Calculated properties

transition-state theory on r2SCAN+rVV10 run on Cl-covered Si(001)-2×1 with rebonded SB steps, reaction H2(g) + Cl* → H* + HCl(g) (exchange with a surface group; the two bonds swap partners) at a surface Si atom that is rebonded to a step, 4.73 nm² cell (remark: not checked against measurements) finished: log10 of the number of barrier crossings per second per free site from the gas at 1 Torr, 400 °C = -10.2, log10 of the number of barrier crossings per second per free site from the gas at 1 Torr, 600 °C = -6.9, log10 of the number of barrier crossings per second per free site from the gas at 1 Torr, 800 °C = -4.7, log10 of the number of barrier crossings per second per free site from the gas at 1 Torr, 1000 °C = -3.3